Relaxed structures from a DFT study of these cases:
- a Ge dangling bond (backed by two Ge and one O) with Sb in place of the Ge near the interface of GeO2 on Ge(001)
- a Ge dangling bond (backed by two Ge and one O) near the interface of GeO2 on Ge(001)

They can include metastable forms and reference structures, such as a clean host or a free molecule. Learned potentials proposed many of the starting structures, and made any amorphous part.

A periodic cell (Ge123H5O63Sb), relaxed in r2SCAN:
192
Lattice="11.3532 0 0 0 11.3532 0 0.4811 -0.3806 28.5721" pbc="T T T"
O 5.009 4.824 0.108
H 4.36 9.278 0.065
O 5.79 0.561 0.582
O 3.16 2.824 0.821
O 8.576 8.227 0.787
H 11.144 5.424 1.018
Ge 7.211 1.365 1.311
Ge 2.034 7.436 1.283
Ge 9.76 9.471 1.309
Ge 1.97 1.647 1.445
Ge 4.28 4.025 1.513
Ge 10.182 4.355 1.533
Ge 3.866 9.168 1.489
Ge 7.451 7.11 1.661
Ge 8.603 11.187 2.649
Ge 2.944 5.632 2.746
Ge 0.195 8.395 2.653
Ge 3.054 11.177 2.709
Ge 0.181 2.748 2.76
Ge 5.915 2.785 2.83
Ge 5.735 8.353 2.863
Ge 8.742 5.593 3.028
Ge 10.069 1.26 4.09
Ge 1.522 9.877 4.149
Ge 4.49 1.255 4.162
Ge 1.553 4.198 4.197
Ge 7.188 9.86 4.174
Ge 7.258 4.165 4.317
Ge 4.395 6.905 4.279
Ge 10.218 7.046 4.267
Ge 3.022 2.725 5.537
Ge 8.706 2.687 5.603
Ge 2.959 8.42 5.582
Ge 8.679 8.458 5.572
Ge 0.111 11.253 5.591
Ge 5.812 5.542 5.714
Ge 0.203 5.585 5.689
Ge 5.854 11.255 5.663
Ge 1.567 1.333 6.969
Ge 10.099 4.139 7.03
Ge 7.27 7.026 7.011
Ge 4.399 9.82 7.018
Ge 10.067 9.846 7.05
Ge 7.285 1.308 7.066
Ge 4.395 4.101 7.073
Ge 1.607 7.006 7.082
Ge 2.975 -0.092 8.396
Ge 0.176 2.734 8.437
Ge 8.667 5.581 8.413
Ge 5.838 8.416 8.442
Ge 8.678 -0.101 8.502
Ge 5.847 2.713 8.472
Ge 3.011 5.564 8.492
Ge 0.144 8.413 8.457
Ge 4.386 1.298 9.85
Ge 7.263 4.18 9.847
Ge 1.588 9.842 9.84
Ge 10.124 1.327 9.887
Ge 1.566 4.143 9.893
Ge 4.455 6.988 9.891
Ge 10.07 6.978 9.865
Ge 7.235 9.825 9.898
Ge 0.197 -0.112 11.283
Ge 5.771 -0.116 11.281
Ge 3.001 2.72 11.299
Ge 8.703 2.797 11.255
Ge 5.856 5.553 11.312
Ge 11.487 5.568 11.289
Ge 3.016 8.437 11.261
Ge 8.656 8.388 11.304
Ge 7.191 1.401 12.569
Ge 1.581 7.015 12.641
Ge 1.616 1.275 12.738
Ge 4.398 4.158 12.727
Ge 10.12 9.818 12.671
Ge 10.096 4.169 12.761
Ge 7.254 6.96 12.757
Ge 4.381 9.834 12.768
Ge 8.62 -0.029 13.876
Ge 5.815 2.719 14.122
Ge 11.563 2.712 14.112
Ge 2.95 5.605 14.092
Ge 5.784 8.369 14.148
Ge 11.571 8.399 14.117
Ge 8.698 5.594 14.218
Ge 2.991 -0.112 14.27
Ge 7.324 9.858 15.306
Ge 10.062 1.239 15.365
Ge 7.216 4.14 15.549
Ge 1.608 4.154 15.535
Ge 4.271 7.018 15.615
Ge 10.242 6.959 15.602
Ge 4.518 1.256 15.653
Ge 1.55 9.785 15.708
Ge 9.177 8.939 16.561
Ge 10.889 10.767 16.721
Ge 8.86 2.815 16.765
Ge 3.331 3.035 16.901
Ge 5.632 5.453 16.883
Ge 6.021 11.108 16.891
O 9.855 4.207 17.16
Ge 2.928 8.395 17.258
Sb 11.431 5.327 17.405
O 4.489 4.245 17.53
H 6.885 0.589 17.834
O 6.379 6.428 18.182
O 8.395 8.842 18.172
O 10.847 0.179 18.343
O 8.465 2.094 18.345
O 2.498 2.492 18.38
Ge 4.684 9.708 18.374
O 2.006 7.404 18.515
O 3.965 11.085 19.233
O 10.651 7.509 19.372
O 6.802 3.919 19.567
O 5.477 8.73 19.639
Ge 6.349 7.219 19.746
Ge 9.174 8.437 19.676
O 1.117 9.732 19.691
Ge 8.287 2.997 19.821
Ge 0.947 7.998 19.802
Ge 11.095 10.805 19.901
Ge 2.647 2.954 20.057
O 9.732 3.934 20.106
O 3.897 4.148 20.27
O 1.185 3.779 20.513
O 7.944 7.496 20.459
O 9.714 9.886 20.506
Ge 5.549 4.4 20.716
Ge 4.004 0.22 20.896
O 5.657 6.128 20.944
O 11.527 0.736 20.965
O 2.899 1.553 21.063
O 8.084 1.924 21.183
O 5.638 0.694 21.309
Ge 10.997 3.876 21.316
O 1.263 7.558 21.463
O 3.526 10.219 21.875
Ge 6.599 1.906 22.113
O 10.876 5.421 22.075
O 5.906 3.517 22.184
O 10.708 2.739 22.599
O 5.7 8.405 22.575
Ge 11.253 1.083 22.656
Ge 0.428 6.717 22.772
O 10.067 -0.025 23.238
Ge 4.433 9.489 23.17
O 3.414 2.831 23.605
O 10.454 7.558 23.599
O 1.302 0.965 23.695
O 6.997 1.515 23.747
O 7.716 6.415 23.703
Ge 6.126 7.17 23.773
O 1.71 6.242 23.869
H 3.934 3.54 24
O 4.68 6.137 23.957
O 3.228 8.62 24.089
O 5.032 10.822 24.134
Ge 3.19 6.931 24.538
Ge 6.568 0.087 24.648
Ge 2.114 2.228 24.596
Ge 9.251 6.725 24.602
O 7.932 10.343 24.619
Ge 9.532 -0.289 24.89
O 1.002 3.539 24.884
O 10.063 5.249 25.09
O 6.038 8.231 25.178
O 10.485 9.772 25.552
H 9.511 0.968 25.735
O 2.819 1.515 26.027
Ge 11.248 4.308 25.978
O 8.748 7.626 26.03
O 6.421 0.666 26.292
O 3.089 6.704 26.27
Ge 7.104 8.009 26.533
O 1.704 10.188 26.471
O 10.383 3.008 26.787
O 0.459 7.725 26.9
Ge 11.531 9.443 26.884
Ge 2.661 0.146 27.084
O 0.866 5.103 27.209
O 6.398 6.603 27.283
Ge 1.743 6.628 27.421
O 6.922 9.452 27.505
O 4.2 10.757 27.466
Ge 5.94 10.928 27.558
O 8.125 4.355 27.651
Ge 9.36 3.225 28.21
Ge 6.952 5.408 28.443
O 10.809 9.915 28.412
O 1.78 0.644 28.511
O 8.602 1.652 28.511

A periodic cell (Ge123H5O63Sb, charge +3, net moment 1 μB), relaxed in r2SCAN:
192
Lattice="11.3532 0 0 0 11.3532 0 0.4811 -0.3806 28.5721" pbc="T T T"
H 4.378 9.191 0.041
O 4.995 4.793 0.081
O 5.785 0.465 0.659
O 3.149 2.796 0.825
O 8.564 8.204 0.78
H 11.139 5.391 0.989
Ge 2.002 7.409 1.225
Ge 7.199 1.339 1.284
Ge 9.746 9.453 1.264
Ge 1.942 1.619 1.403
Ge 4.269 4.005 1.478
Ge 10.161 4.327 1.48
Ge 3.85 9.123 1.454
Ge 7.429 7.075 1.609
Ge 0.188 8.368 2.639
Ge 8.606 11.176 2.647
Ge 0.153 2.73 2.735
Ge 2.917 5.63 2.728
Ge 3.047 11.143 2.675
Ge 5.907 2.761 2.825
Ge 5.725 8.33 2.842
Ge 8.729 5.561 2.99
Ge 4.476 1.226 4.114
Ge 10.066 1.239 4.072
Ge 1.538 4.172 4.15
Ge 7.178 9.84 4.131
Ge 1.513 9.854 4.116
Ge 10.196 7.018 4.218
Ge 7.249 4.149 4.288
Ge 4.386 6.884 4.251
Ge 3.01 2.704 5.523
Ge 8.697 2.664 5.599
Ge 2.946 8.401 5.575
Ge 8.666 8.431 5.56
Ge 0.109 11.228 5.581
Ge 5.839 11.227 5.649
Ge 5.801 5.521 5.703
Ge 0.191 5.567 5.669
Ge 1.561 1.308 6.942
Ge 7.263 1.287 7.038
Ge 4.384 4.08 7.045
Ge 10.097 4.117 7.002
Ge 7.259 7.003 6.986
Ge 4.389 9.801 6.997
Ge 10.056 9.823 7.017
Ge 1.59 6.984 7.055
Ge 2.965 -0.106 8.397
Ge 0.175 2.708 8.433
Ge 8.66 5.559 8.405
Ge 5.832 8.396 8.435
Ge 5.823 2.691 8.474
Ge 2.996 5.539 8.48
Ge 11.481 8.394 8.455
Ge 8.667 11.229 8.487
Ge 7.25 4.157 9.825
Ge 10.058 6.953 9.848
Ge 1.577 9.825 9.819
Ge 4.361 1.286 9.856
Ge 10.114 1.3 9.861
Ge 1.565 4.115 9.878
Ge 4.434 6.973 9.858
Ge 7.23 9.81 9.874
Ge 8.696 2.769 11.24
Ge 5.765 -0.132 11.275
Ge 11.537 -0.135 11.279
Ge 2.974 2.704 11.344
Ge 5.829 5.535 11.286
Ge 11.487 5.54 11.282
Ge 3.003 8.419 11.252
Ge 8.647 8.37 11.296
Ge 7.199 1.372 12.551
Ge 1.583 6.982 12.618
Ge 10.088 4.141 12.735
Ge 4.404 4.154 12.739
Ge 7.219 6.947 12.711
Ge 4.367 9.825 12.741
Ge 10.149 9.761 12.662
Ge 1.555 1.258 12.768
Ge 8.609 -0.1 13.84
Ge 5.861 2.72 14.122
Ge 2.94 5.607 14.117
Ge 8.713 5.614 14.14
Ge 0.25 8.342 14.137
Ge 5.742 8.336 14.125
Ge 11.525 2.741 14.189
Ge 2.979 -0.129 14.255
Ge 7.326 9.784 15.256
Ge 10.089 1.09 15.36
Ge 7.177 4.299 15.506
Ge 4.486 1.3 15.591
Ge 1.58 4.203 15.597
Ge 10.218 6.901 15.582
Ge 4.215 7.072 15.634
Ge 1.606 9.734 15.707
Ge 9.165 8.875 16.565
Ge 10.94 10.637 16.708
Ge 6.008 11.118 16.757
Ge 3.336 3.063 16.925
O 8.004 3.507 16.892
Ge 5.588 5.534 16.88
Ge 8.651 1.92 17.197
H 7.11 0.795 17.344
Ge 2.984 8.448 17.334
Sb 11.258 5.236 17.353
O 4.547 4.231 17.506
O 6.419 6.432 18.166
O 8.43 8.813 18.182
O 10.833 0.108 18.288
O 2.561 2.446 18.382
Ge 4.783 9.798 18.464
O 2.13 7.443 18.593
O 8.69 1.78 18.92
O 4.154 -0.143 19.297
O 10.743 7.511 19.317
O 5.625 8.787 19.639
O 6.795 3.831 19.669
Ge 6.416 7.226 19.735
Ge 9.246 8.393 19.676
O 1.156 9.772 19.656
Ge 1.011 8.038 19.834
Ge 11.108 10.811 19.891
Ge 2.651 2.975 20.052
Ge 8.292 3.019 20.109
O 9.718 4.016 20.149
O 3.901 4.169 20.234
O 1.169 3.827 20.369
O 8.024 7.426 20.437
O 9.762 9.849 20.502
Ge 5.527 4.438 20.756
O 11.488 0.782 20.917
O 5.649 6.172 20.902
Ge 4.069 0.326 20.979
O 2.861 1.578 21.069
Ge 11.051 3.947 21.297
O 5.658 0.9 21.421
O 1.281 7.669 21.512
O 8.102 2.173 21.61
O 3.604 10.268 21.872
O 10.943 5.499 22.029
O 5.809 3.7 22.313
Ge 6.519 2.1 22.359
Ge 11.279 1.116 22.628
O 10.845 2.806 22.586
O 5.723 8.434 22.583
Ge 0.46 6.776 22.8
O 10.057 0.046 23.207
Ge 4.465 9.52 23.193
O 3.444 2.791 23.598
O 10.475 7.581 23.636
O 1.316 0.94 23.676
O 7.737 6.436 23.705
Ge 6.15 7.197 23.777
O 1.736 6.262 23.883
O 6.803 1.703 24.006
H 3.932 3.535 23.973
O 4.704 6.168 23.972
O 3.24 8.649 24.082
O 5.016 10.849 24.188
Ge 3.215 6.964 24.538
Ge 2.14 2.191 24.584
Ge 9.269 6.724 24.611
O 7.91 10.46 24.599
Ge 6.52 0.154 24.745
Ge 9.524 -0.212 24.862
O 1.053 3.518 24.904
O 10.08 5.231 25.063
O 6.072 8.269 25.178
O 10.441 9.817 25.529
H 9.547 1.039 25.711
Ge 11.26 4.287 25.949
O 2.852 1.454 26.004
O 8.764 7.604 26.058
O 3.086 6.748 26.278
O 6.388 0.634 26.42
Ge 7.115 7.99 26.533
O 1.696 10.137 26.467
O 10.391 2.984 26.762
Ge 11.492 9.441 26.838
O 11.751 7.716 26.883
Ge 2.651 0.102 27.064
O 0.852 5.096 27.197
O 6.377 6.569 27.236
Ge 1.703 6.633 27.363
O 8.108 4.317 27.61
O 6.913 9.392 27.565
O 4.159 10.708 27.563
Ge 5.905 10.847 27.624
Ge 9.342 3.188 28.157
Ge 6.935 5.376 28.38
O 10.79 9.905 28.388
O 1.749 0.634 28.477
O 8.576 1.62 28.485

A periodic cell (Ge123H5O63Sb, charge +2, net moment 2 μB), relaxed in r2SCAN:
192
Lattice="11.3532 0 0 0 11.3532 0 0.4811 -0.3806 28.5721" pbc="T T T"
O 4.993 4.798 0.089
H 4.366 9.204 0.055
O 5.777 0.479 0.662
O 3.15 2.797 0.821
O 8.564 8.202 0.78
H 11.134 5.391 0.995
Ge 2.006 7.415 1.249
Ge 7.2 1.341 1.304
Ge 9.745 9.451 1.28
Ge 1.947 1.622 1.416
Ge 4.267 4.005 1.489
Ge 10.164 4.328 1.503
Ge 3.849 9.13 1.472
Ge 7.432 7.08 1.628
Ge 0.183 8.373 2.643
Ge 8.602 11.171 2.647
Ge 0.16 2.727 2.744
Ge 2.921 5.622 2.73
Ge 3.043 11.149 2.684
Ge 5.904 2.767 2.825
Ge 5.724 8.329 2.85
Ge 8.728 5.567 3.002
Ge 4.475 1.231 4.128
Ge 10.063 1.238 4.079
Ge 7.177 9.839 4.146
Ge 1.511 9.856 4.126
Ge 1.539 4.175 4.165
Ge 10.198 7.022 4.234
Ge 7.248 4.149 4.298
Ge 4.383 6.883 4.26
Ge 3.009 2.704 5.521
Ge 8.694 2.665 5.596
Ge 2.945 8.401 5.572
Ge 8.665 8.433 5.559
Ge 0.106 11.23 5.582
Ge 5.839 11.231 5.647
Ge 5.799 5.521 5.703
Ge 0.188 5.566 5.67
Ge 1.559 1.311 6.947
Ge 7.263 1.288 7.044
Ge 4.382 4.08 7.05
Ge 10.093 4.116 7.008
Ge 7.258 7.004 6.99
Ge 4.388 9.803 6.999
Ge 10.055 9.823 7.024
Ge 1.589 6.985 7.059
Ge 2.964 -0.107 8.388
Ge 0.172 2.709 8.427
Ge 8.657 5.559 8.397
Ge 5.83 8.397 8.427
Ge 11.48 8.393 8.448
Ge 5.822 2.69 8.467
Ge 2.995 5.541 8.473
Ge 8.665 11.231 8.481
Ge 7.249 4.156 9.823
Ge 10.056 6.952 9.846
Ge 1.577 9.824 9.817
Ge 4.359 1.285 9.853
Ge 10.113 1.301 9.861
Ge 1.563 4.118 9.876
Ge 4.434 6.974 9.856
Ge 7.228 9.811 9.873
Ge 8.696 2.77 11.23
Ge 3.003 8.42 11.24
Ge 5.763 -0.133 11.264
Ge 11.537 -0.136 11.268
Ge 2.972 2.705 11.33
Ge 5.827 5.534 11.276
Ge 11.485 5.542 11.27
Ge 8.643 8.368 11.283
Ge 7.196 1.374 12.544
Ge 1.582 6.984 12.61
Ge 10.087 4.143 12.729
Ge 4.4 4.153 12.731
Ge 7.215 6.945 12.704
Ge 4.366 9.824 12.735
Ge 10.144 9.762 12.652
Ge 1.554 1.257 12.759
Ge 8.608 -0.098 13.826
Ge 5.856 2.719 14.108
Ge 2.938 5.607 14.1
Ge 8.708 5.611 14.129
Ge 0.245 8.344 14.122
Ge 5.741 8.336 14.113
Ge 2.978 -0.128 14.243
Ge 11.525 2.74 14.175
Ge 7.329 9.783 15.245
Ge 10.088 1.09 15.347
Ge 7.171 4.296 15.494
Ge 4.484 1.301 15.585
Ge 1.586 4.198 15.585
Ge 10.214 6.902 15.571
Ge 4.214 7.069 15.624
Ge 1.601 9.736 15.695
Ge 9.164 8.872 16.553
Ge 10.935 10.636 16.698
Ge 6.009 11.116 16.743
Ge 3.336 3.061 16.914
O 7.986 3.498 16.889
Ge 5.584 5.529 16.867
Ge 8.647 1.917 17.186
H 7.112 0.794 17.335
Sb 11.254 5.226 17.328
Ge 2.978 8.446 17.318
O 4.544 4.23 17.508
O 6.422 6.422 18.157
O 8.428 8.813 18.175
O 10.835 0.105 18.283
O 2.561 2.444 18.376
Ge 4.781 9.793 18.445
O 2.132 7.446 18.592
O 8.7 1.784 18.913
O 4.152 -0.153 19.292
O 10.741 7.511 19.32
O 5.618 8.78 19.628
O 6.79 3.822 19.665
Ge 6.414 7.223 19.721
Ge 9.243 8.394 19.667
O 1.154 9.772 19.666
Ge 1.01 8.036 19.83
Ge 11.104 10.81 19.885
Ge 2.649 2.968 20.045
Ge 8.292 3.015 20.102
O 9.709 4.022 20.16
O 3.895 4.166 20.24
O 1.165 3.815 20.372
O 8.019 7.427 20.429
O 9.755 9.851 20.496
Ge 5.525 4.436 20.749
O 11.484 0.779 20.916
O 5.648 6.169 20.891
Ge 4.068 0.317 20.971
O 2.864 1.573 21.065
Ge 11.049 3.943 21.298
O 5.657 0.895 21.417
O 1.281 7.663 21.509
O 8.098 2.166 21.603
O 3.608 10.263 21.874
O 10.95 5.492 22.039
O 5.809 3.698 22.306
Ge 6.516 2.096 22.354
Ge 11.282 1.113 22.628
O 10.836 2.8 22.585
O 5.731 8.432 22.592
Ge 0.468 6.772 22.802
O 10.067 0.04 23.214
Ge 4.471 9.518 23.196
O 3.437 2.803 23.603
O 10.485 7.578 23.641
O 1.324 0.944 23.669
O 7.746 6.44 23.714
Ge 6.159 7.2 23.792
O 1.749 6.259 23.878
O 6.8 1.703 24.002
H 3.927 3.544 23.982
O 4.713 6.171 23.983
O 3.246 8.648 24.086
O 5.022 10.85 24.186
Ge 3.221 6.963 24.55
Ge 2.137 2.195 24.59
Ge 9.278 6.727 24.623
O 7.916 10.464 24.595
Ge 6.524 0.155 24.749
Ge 9.531 -0.213 24.869
O 1.039 3.512 24.909
O 10.085 5.234 25.075
O 6.083 8.273 25.19
O 10.444 9.816 25.538
H 9.552 1.042 25.714
O 2.851 1.457 26.006
Ge 11.26 4.288 25.969
O 8.772 7.612 26.065
O 3.092 6.746 26.285
O 6.396 0.635 26.421
O 1.691 10.151 26.464
Ge 7.123 7.992 26.551
O 10.389 2.988 26.78
Ge 11.496 9.439 26.85
O 11.768 7.717 26.873
Ge 2.652 0.106 27.073
O 0.865 5.098 27.203
O 6.39 6.567 27.244
Ge 1.714 6.638 27.387
O 4.166 10.704 27.54
O 8.111 4.32 27.628
O 6.923 9.401 27.569
Ge 5.909 10.854 27.633
Ge 9.343 3.189 28.183
Ge 6.938 5.377 28.404
O 10.793 9.899 28.396
O 1.755 0.635 28.485
O 8.577 1.62 28.498

A periodic cell (Ge123H5O63Sb), relaxed in r2SCAN:
192
Lattice="11.3532 0 0 0 11.3532 0 0.4811 -0.3806 28.5721" pbc="T T T"
O 4.981 4.841 0.103
H 4.33 9.26 0.056
O 5.778 0.557 0.604
O 3.149 2.82 0.811
O 8.565 8.218 0.779
H 11.126 5.42 1.007
Ge 7.207 1.358 1.317
Ge 2.018 7.427 1.295
Ge 9.751 9.458 1.311
Ge 1.957 1.643 1.429
Ge 4.265 4.023 1.504
Ge 10.166 4.353 1.53
Ge 3.847 9.157 1.485
Ge 7.436 7.102 1.649
Ge 8.591 11.175 2.648
Ge 0.166 2.739 2.747
Ge 2.927 5.621 2.747
Ge 0.177 8.383 2.658
Ge 3.036 11.171 2.696
Ge 5.901 2.783 2.82
Ge 5.719 8.344 2.852
Ge 8.724 5.589 3.02
Ge 4.472 1.249 4.147
Ge 10.055 1.253 4.081
Ge 1.504 9.872 4.14
Ge 1.531 4.185 4.19
Ge 7.168 9.849 4.167
Ge 7.239 4.163 4.307
Ge 4.378 6.898 4.272
Ge 10.196 7.035 4.266
Ge 3.001 2.713 5.526
Ge 8.685 2.681 5.586
Ge 2.938 8.413 5.571
Ge 8.655 8.447 5.566
Ge 0.094 11.243 5.582
Ge 5.793 5.535 5.704
Ge 0.175 5.567 5.682
Ge 5.831 11.247 5.652
Ge 1.547 1.32 6.959
Ge 7.267 1.303 7.045
Ge 10.068 4.126 7.027
Ge 7.245 7.017 7.004
Ge 4.374 9.814 7.009
Ge 10.047 9.836 7.035
Ge 4.374 4.093 7.056
Ge 1.581 6.995 7.062
Ge 2.95 -0.103 8.393
Ge 0.146 2.711 8.424
Ge 5.826 2.704 8.45
Ge 8.635 5.574 8.41
Ge 5.812 8.408 8.43
Ge 11.472 8.397 8.441
Ge 8.656 -0.108 8.479
Ge 2.982 5.553 8.466
Ge 4.372 1.293 9.832
Ge 7.224 4.171 9.841
Ge 1.558 9.821 9.828
Ge 10.1 1.299 9.882
Ge 1.538 4.127 9.859
Ge 4.413 6.982 9.867
Ge 10.04 6.975 9.858
Ge 7.212 9.828 9.871
Ge 8.672 2.775 11.231
Ge 5.754 -0.125 11.262
Ge 2.97 2.709 11.265
Ge 5.791 5.544 11.293
Ge 11.463 5.547 11.256
Ge 2.986 8.427 11.254
Ge 8.628 8.406 11.288
Ge 11.518 11.198 11.286
Ge 7.168 1.388 12.559
Ge 1.545 6.988 12.615
Ge 1.62 1.233 12.695
Ge 10.091 4.128 12.718
Ge 4.327 4.152 12.72
Ge 7.19 6.982 12.695
Ge 4.364 9.832 12.747
Ge 10.09 9.797 12.717
Ge 8.593 -0.008 13.914
Ge 5.768 2.714 14.078
Ge 11.575 2.662 14.056
Ge 2.882 5.607 14.114
Ge 8.668 5.613 14.079
Ge 11.544 8.312 14.143
Ge 5.751 8.377 14.142
Ge 2.988 -0.126 14.263
Ge 7.3 9.855 15.319
Ge 10.11 1.236 15.378
Ge 7.07 4.324 15.391
Ge 1.538 4.111 15.54
Ge 10.13 6.848 15.596
Ge 4.172 7.09 15.609
Ge 4.509 1.27 15.654
Ge 1.545 9.736 15.676
Ge 9.16 8.896 16.551
O 7.799 3.376 16.689
Ge 10.909 10.709 16.666
Ge 5.536 5.542 16.833
Ge 6.036 -0.206 16.908
Ge 3.31 3.051 16.909
Ge 9.457 2.9 17.052
Ge 2.895 8.422 17.289
Sb 11.176 5.066 17.355
O 4.468 4.274 17.503
H 6.928 0.64 17.82
O 6.424 6.38 18.14
O 8.41 8.808 18.17
O 10.951 0.092 18.292
O 2.495 2.484 18.384
Ge 4.692 9.727 18.381
O 2.039 7.383 18.539
O 9.037 2.119 18.603
O 3.994 -0.255 19.263
O 10.678 7.471 19.392
O 6.816 3.779 19.557
O 5.487 8.7 19.605
Ge 6.372 7.194 19.697
Ge 9.201 8.405 19.672
O 1.154 9.689 19.749
Ge 0.974 7.954 19.826
Ge 8.363 3.009 19.934
Ge 11.13 10.769 19.879
Ge 2.632 2.951 20.063
O 3.906 4.121 20.259
O 9.633 4.153 20.327
O 7.954 7.472 20.438
O 1.146 3.767 20.479
O 9.729 9.873 20.473
Ge 5.571 4.359 20.678
Ge 4.016 0.236 20.926
O 11.54 0.722 20.924
O 5.682 6.089 20.878
O 2.886 1.553 21.073
O 5.643 0.72 21.348
O 8.113 1.91 21.265
Ge 11.013 3.912 21.383
O 1.31 7.51 21.485
O 3.554 10.223 21.897
Ge 6.606 1.928 22.157
O 5.918 3.54 22.188
O 10.98 5.381 22.271
Ge 11.286 1.051 22.621
O 10.72 2.698 22.592
O 5.731 8.404 22.584
Ge 0.504 6.74 22.848
O 10.122 -0.077 23.212
Ge 4.475 9.501 23.186
O 3.418 2.841 23.598
O 1.333 0.949 23.666
O 7.774 6.451 23.725
O 10.521 7.585 23.659
O 6.985 1.562 23.803
Ge 6.181 7.196 23.799
H 3.933 3.55 24.001
O 4.743 6.159 24.016
O 1.78 6.273 23.951
O 3.281 8.643 24.128
O 5.067 10.838 24.145
Ge 2.122 2.215 24.582
Ge 9.302 6.748 24.641
Ge 3.262 6.962 24.604
O 7.964 10.376 24.619
Ge 6.594 0.108 24.676
Ge 9.574 -0.275 24.869
O 0.994 3.511 24.881
O 10.075 5.262 25.156
O 6.096 8.276 25.191
O 10.492 9.783 25.573
H 9.581 1.007 25.676
O 2.833 1.494 26.006
Ge 11.273 4.3 25.994
O 8.785 7.644 26.07
O 6.445 0.661 26.328
O 3.145 6.751 26.338
O 1.719 10.163 26.478
Ge 7.137 8.018 26.558
O 10.4 3.006 26.807
O 0.467 7.709 26.905
Ge 11.541 9.431 26.893
Ge 2.669 0.135 27.073
O 0.928 5.084 27.203
O 6.415 6.594 27.258
Ge 1.761 6.629 27.438
O 4.207 10.75 27.469
O 8.098 4.32 27.65
O 6.933 9.444 27.551
Ge 5.945 10.917 27.579
Ge 9.351 3.212 28.212
Ge 6.941 5.398 28.431
O 10.826 9.9 28.425
O 1.777 0.645 28.489
O 8.609 1.632 28.518
